Calculated properties

At the r²SCAN+rVV10 level, the etch step (*N)2(*NH)SiCl + H2O(g) → (*N)2SiCl(OH)···*NH2 (H2O adding across the Si-N back bond (to *NH)) on β-Si3N4(0001) with Cl and NH coverages of 6.0 and 6.0 nm⁻² (in-plane cell area of 1.50 nm²) (remark: this method missed its lab check on barriers) shows an activation energy from the adsorbed state of 1.65 eV and an E_TS (relative to separated reactants) of 1.48 eV. At the RPBE//r²SCAN+rVV10 level, the etch step (*O)HfF3 + HF(g) + H2O(g) → *OH + HfF4(g) + H2O(g) (HF breaking the last Hf-O back bond, with H2O as the proton's relay; once the site has reacted with 2 HF; Hf in place of the reacting Si atom; the site also has a dative bond to *OH) on (101) surface of α-cristobalite SiO2 with a single-silanol density of 4.9 nm⁻² (in-plane cell area of 1.63 nm²) (remark: r2SCAN+rVV10 missed its lab check on barriers; a barrierless path may exist; a higher saddle may lie on the way; the reference surface relaxed to a lower form; the saddle covers only a later part of the step) shows an activation energy from the adsorbed state of 1.07 eV. At the r²SCAN+rVV10 level, the ligand transfer F* + Zn(C2H5)2 → C2H5* + ZnF(C2H5), which hands C2H5 to a top Zr atom (originally bonded to 5 F and 3 O) on F-covered monoclinic ZrO2(-111), 18.0 F atoms/nm² (cell area 1.33 nm²) (remark: this method missed its lab check on barriers; the starting site has a lower form; the surface is metastable, as it has a lower form) shows an activation energy from the adsorbed state of 0.75 eV, an E_TS relative to the separated reactants of 0.16 eV, an energy barrier of the back reaction from the adsorbed products of 0.26 eV and an overall barrier including desorption (largest rise from any state to a later one) of 1.59 eV. At the rev-vdW-DF2//r²SCAN+rVV10 level, the ligand transfer F* + BF2Cl → Cl* + BF3, which hands Cl to a top La atom (originally bonded to 9 F) on LaF3(0001) (1.33 nm² cell) (remark: r2SCAN+rVV10 missed its lab check on barriers; a higher saddle may lie on the way; a lower path may exist) shows an activation energy from the adsorbed state of 0.29 eV, an E_TS relative to the separated reactants of -0.82 eV and an energy barrier of the back reaction from the adsorbed products of 0.21 eV. At the ωB97M-V//r²SCAN+rVV10 level, the reaction O-H* + In(acac)3 → O-In(acac)2* + Hacac (first ligand exchange) on β-phase Ga2O3(010) surface after hydroxylation, with areal densities of 5.8 nm⁻² for terminal OH and 5.8 nm⁻² for bridging OH (surface supercell of 1.37 nm²) (remark: r2SCAN+rVV10 missed its lab check on barriers; crowded by its periodic images; the saddle may be that of another motion) shows an activation energy from the adsorbed state of 0.70 eV, a TS energy vs. separated reactants of -1.52 eV and a reverse barrier (from the adsorbed state) of 0.96 eV. According to HSE06-D3(BJ)//r²SCAN+rVV10 with a CCSD(T) cluster correction, the etch step (*Ge)GeH2Cl + HCl(g) → *GeH + GeH2Cl2(g) (HCl breaking the last Ge-Ge back bond) on (111)-oriented germanium in which every top surface atom carries one H atom (in-plane cell area of 1.25 nm²) (remark: r2SCAN+rVV10 missed its lab check on barriers) has an activation energy from the adsorbed state of 2.01 eV, an E_TS (relative to separated reactants) of 1.79 eV and an energy barrier for the back reaction from the adsorbed product complex of 1.98 eV. According to r²SCAN+rVV10, the reaction Al-N + H2 → Al-H + H-N of one molecule with one Al-N bond in amorphous phase of Al3O3N (one representative site: d(Al–N) = 1.85 Å, attacked Al neighbors 2 O + 2 N, leaving N neighbors 4 Al, ∠Al–N–Al = 85°, 107°, 125° from this bond) (remark: barely checked against measurements; a learned potential made the glass; other bonds change too; probably about 0.2 eV too low, to judge by coupled cluster on molecules; the search is unsure in glasses with a metal; includes the molecule's move from another atom, where it may react more easily; the attacked bond doesn't fully break) has a reaction barrier measured from the molecule's most stable state beside the bond of 1.13 eV. According to HSE06-D3(BJ)//r²SCAN+rVV10, the reaction N-H* + Ti(NMe2)4 → N-Ti(NMe2)3* + HNMe2 (first ligand exchange) on Si(100)-2×1 surface with one NH2 and one H per dimer and all NH2 groups aligned on one side of the row (simulation cell of area 1.18 nm²) (remark: r2SCAN+rVV10 missed its lab check on barriers) has an activation energy from the adsorbed state of 0.60 eV, an energy of the transition state with respect to the infinitely separated reactants of -0.14 eV, a back-reaction barrier from the surface-bound products of 0.52 eV and an overall energy barrier including desorption (largest rise from any state to a subsequent one) of 0.60 eV. At the ωB97M-V//r²SCAN+rVV10 level, the ligand transfer F* + GeCl4 → Cl* + GeFCl3, which hands Cl to a top Al atom (originally bonded to 4 F and 2 O) on amorphous-phase AlOF (cell area 1.39 nm²) (remark: r2SCAN+rVV10 missed its lab check on barriers; one site of one small amorphous model; the starting site has a lower form) shows an activation energy from the adsorbed state of 0.92 eV, an E_TS relative to the separated reactants of 0.36 eV, an energy barrier of the back reaction from the adsorbed products of 0.97 eV and an overall barrier including desorption (largest rise from any state to a later one) of 0.99 eV. At the ωB97M-V//r²SCAN+rVV10 level, the reaction O-H* + Mn(EtCp)2 → O-Mn(EtCp)* + EtCpH (first ligand exchange) on hydroxylated α-Al2O3(0001), with 15.3 bridging OH per nm² (1.37 nm² cell) (remark: r2SCAN+rVV10 missed its lab check on barriers; crowded by its periodic images) shows an activation energy from the adsorbed state of 1.18 eV, a reverse barrier height with respect to the products in their adsorbed state of 1.32 eV and an overall energy barrier including desorption (largest rise from any state to a later one) of 1.18 eV. At the r²SCAN+rVV10 level, the etch step H(g) → H (on the site's neighbour Ge), with the surface's Si-Ge parted (the first reaction of H• near the Si-Ge back bond of (*Ge)2SiCl2; once the site has reacted with 1 Cl2) on Cl/Si0.5Ge0.5(100)-(2×1) at a coverage of one Cl on each dimer atom (near the site: one Ge that starts bonded to Si at 2.37, Si at 2.39, Si at 2.42 and Ge at 2.47 Å, 1.22 nm² cell) (remark: this method missed its lab check on barriers; another bond may react more easily; includes the strain of a crowded layer; one random arrangement of the alloy; semilocal DFT tends to lower or remove radicals' barriers; the saddle may be that of another motion) shows an activation energy from the adsorbed state of 0.03 eV, an E_TS (relative to separated reactants) of -0.05 eV, a reverse barrier height of 1.06 eV and a ΔE‡_overall (maximum of E_j − E_i with state j after state i) of 0.03 eV. According to HSE06-D3(BJ)//r²SCAN+rVV10, the reaction SiH3Cl(g) → SiH3* + Cl* (dissociative adsorption; SiH3 goes to the Ge atom and Cl to the Sn atom) at neighbouring atoms of two dimers in one row (bare Ge and bare Sn) on otherwise H-covered Ge(001)-2×1 (2.56 nm² cell) (remark: r2SCAN+rVV10 missed its lab check on barriers) has an activation energy from the adsorbed state of 0.53 eV, a TS energy vs. separated reactants of -0.07 eV, an activation energy of the reverse reaction of 1.76 eV and an overall barrier height, largest energy difference between any state and a later, higher one of 0.53 eV. According to r²SCAN+rVV10, the etch step CCl4(g) → CCl3 (on 2 Ga) + Cl (on 1 Ga), where the CCl3 is held only through its Cl, with no bond from its C to the surface (CCl4 breaking its C-Cl bond) on clean GaN(10-10) surface (in-plane cell area of 0.99 nm²) (remark: not checked against measurements; a structure isn't fully relaxed; the path was followed in a higher electronic state) has an activation energy from the adsorbed state of 0.39 eV, an E_TS (relative to separated reactants) of -0.45 eV and a ΔE‡_overall (maximum of E_j − E_i with state j after state i) of 0.39 eV. According to rev-vdW-DF2//r²SCAN+rVV10, the reaction O-H* + TiCl4 → O-TiCl3* + HCl (first ligand exchange) on TiN(111) terminated by a full O layer occupying the next N lattice sites, with one O in three bearing H (surface supercell of 0.93 nm²) (remark: r2SCAN+rVV10 missed its lab check on barriers; a structure isn't fully relaxed) has an activation energy from the adsorbed state of 0.49 eV, a TS energy vs. separated reactants of -0.23 eV, a reverse barrier height with respect to the products in their adsorbed state of 0.34 eV and an overall energy barrier including desorption (largest rise from any state to a later one) of 0.52 eV. According to r²SCAN+rVV10, the etch step *HfBr3 + HBr(g) → *HfBr3-Br + H (on 1 O), where Br is shared with Hf and Hf (HBr splitting its H-Br bond; once the site has reacted with 3 HBr) on bare amorphous HfO2 (1.19 nm² cell) (remark: not checked against measurements; a higher saddle may lie on the way; a lower path may exist; a surface atom is also pulled from its site; one patch of a glass that a learned potential made; the saddle covers only a later part of the step; the saddle may be that of another motion) has an activation barrier relative to the initial state of 0.00 eV, an E_TS relative to the separated reactants of -0.67 eV and a maximum energy climb along the reaction path, from any state to a later one of 0.00 eV. According to rev-vdW-DF2//r²SCAN+rVV10, the reaction O-H* + Sn(NMe2)4 → O-Sn(NMe2)3* + HNMe2 (first ligand exchange) on hydroxylated (001) surface of anatase TiO2, bearing 4.7 terminal OH groups per square nanometre (surface supercell of 1.28 nm²) (remark: r2SCAN+rVV10 missed its lab check on barriers; a barrierless path may exist; a higher saddle may lie on the way; the saddle covers only a later part of the step) has an activation barrier from the start of the path of 0.10 eV and a TS energy vs. separated reactants of -1.48 eV. According to RPBE//r²SCAN+rVV10, the reaction H2 → H* + H* (dissociative adsorption) on clean InP(110) (surface supercell of 1.47 nm²) (remark: r2SCAN+rVV10 missed its lab check on barriers) has an activation energy from the adsorbed state of 1.52 eV, a TS energy vs. separated reactants of 1.57 eV, an activation energy of the reverse reaction of 1.09 eV and an overall barrier height, largest energy difference between any state and a later, higher one of 1.57 eV. According to ωB97M-V//r²SCAN+rVV10, the ligand transfer F* + In(CH3)3 → CH3* + InF(CH3)2, which hands CH3 to a top Al atom (originally bonded to 5 F) on surface site with coordination number 5 on α-AlF3(01-12) (cell area 1.92 nm²) (remark: r2SCAN+rVV10 missed its lab check on barriers; a lower path may exist) has an activation energy from the adsorbed state of 0.46 eV, an E_TS relative to the separated reactants of -1.31 eV, an energy barrier of the back reaction from the adsorbed products of 0.00 eV and an overall barrier including desorption (largest rise from any state to a later one) of 3.30 eV. According to RPBE//r²SCAN+rVV10, the etch step CH3F(g) → CH3 (on 1 As) + F (on 1 Ga) (CH3F breaking its C-F bond) on clean GaAs(110) surface (in-plane cell area of 1.35 nm²) (remark: not checked against measurements) has an activation energy from the adsorbed state of 0.91 eV, an E_TS (relative to separated reactants) of 0.97 eV, a reverse barrier height of 1.84 eV and a ΔE‡_overall (maximum of E_j − E_i with state j after state i) of 0.97 eV. According to RPBE//r²SCAN+rVV10, the reaction O-H* + SiMe3(NMe2) → O-SiMe3* + HNMe2 (first ligand exchange) on hydroxylated wurtzite ZnO(10-10), with 3.0 terminal OH, 3.0 bridging OH and 3.0 H2O per nm² (1.34 nm² cell) (remark: r2SCAN+rVV10 missed its lab check on barriers) has an E_act, greatest rise from an energy minimum to a first-order saddle point of 1.00 eV, a TS energy vs. separated reactants of 1.27 eV and a reverse reaction barrier, largest minimum-to-saddle-point rise of 0.76 eV. According to RPBE//r²SCAN+rVV10, the etch step *YF3 + HF(g) → *YF3-F + H (on 1 O), where F is shared with Y (HF splitting its H-F bond) on fluorinated bixbyite Y2O3(111), with 9.3 F per nm² (1.94 nm² cell) (remark: not checked against measurements; the surface has many forms, and lower ones may exist) has an activation energy from the adsorbed state of 1.07 eV, an E_TS (relative to separated reactants) of 0.68 eV and a reverse barrier height of 0.00 eV. At the RPBE//r²SCAN+rVV10 level, the reaction PH2C(CH3)3(g) → PHC(CH3)3* + H* (dissociative adsorption; PHC(CH3)3 goes to the Ga atom and H to the P atom) at two bonded surface atoms (bare Ga and bare P) on clean (110)-oriented GaP surface (simulation cell of area 1.25 nm²) (remark: r2SCAN+rVV10 missed its lab check on barriers) shows an activation energy from the adsorbed state of 1.22 eV, an energy of the transition state with respect to the infinitely separated reactants of 0.92 eV and an activation barrier for the reverse reaction of 0.92 eV. At the r²SCAN on r²SCAN+rVV10 geometries level, the reaction Ca-O + NH3 → Ca-NH2 + H-O of one molecule with one Ca-O bond in amorphous phase of CaMgSi2O6 (for the bond that gave the lowest TS in the search) (remark: barely checked against measurements; a learned potential made the glass; probably about 0.2 eV too low, to judge by coupled cluster on molecules; the search is unsure in glasses with a metal; the attacked bond doesn't fully break; includes the molecule's move from another atom, where it may react more easily) shows a reaction barrier measured from the molecule's most stable state beside the bond of 1.09 eV. At the HSE06-D3(BJ)//r²SCAN+rVV10 level, the reaction PH2* → PH* + H* (decomposition of an adsorbed fragment; the group's H moves to a surface As atom that is three or more bonds from its site) at two bonded surface atoms (In-PH2 and As-H) on otherwise clean InAs(110) (1.57 nm² cell) (remark: r2SCAN+rVV10 missed its lab check on barriers; the surface rearranged as it relaxed) shows an activation energy of 1.51 eV and an activation energy of the reverse reaction of 0.30 eV.